* amorphous HfO₂ surface bearing 6.7 OH groups per nm², reaction O-H* + GaMe3 → O-GaMe2* + CH4 (GaMe3 = trimethylgallium) at a full inhibitor layer of butanethiol (bound by BuSH + OH* → C4H9S* + H2O; 3.3 per nm²), less one molecule per cell,, lateral cell area 1.19 nm², under 10 Pa of gas: transition-state theory on optB88-vdW//r²SCAN+rVV10 (remark: not checked against measurements; one patch of a glass that a learned potential made; with estimated vibrations) Arrhenius activation energy referenced to the adsorbed state at 250 °C 0.89 eV, base-10 logarithm of the unimolecular rate constant from the adsorbed state in s⁻¹ at 250 °C 4.6, log10 of the reverse rate constant in s⁻¹ at 250 °C 1.2, kB T² d ln k_des/dT for the gaseous product at 250 °C 0.09 eV, log10 k in s⁻¹ for the product desorption step at 250 °C 11.7, log10 of the reactive sticking coefficient at 250 °C -4.9
* clean TiN(100) surface, reaction [CH3O3S]* + Ru(tmm)(CO)3 → [CH3O3S]Ru(tmm)(CO)2* + CO (Ru(tmm)(CO)3 = tricarbonyl(trimethylenemethane)ruthenium) at a full inhibitor layer of methanesulfonic acid (bound by MeSO3H → CH3SO3* + ½ H2; 5.6 per nm²), lateral cell area 1.78 nm², under 10 Pa of gas: transition-state theory on rev-vdW-DF2//r²SCAN+rVV10 (remark: not checked against measurements; its electronic state is in doubt; with estimated vibrations) Arrhenius activation energy referenced to the adsorbed state at 250 °C 1.80 eV, base-10 logarithm of the unimolecular rate constant from the adsorbed state in s⁻¹ at 250 °C -6.1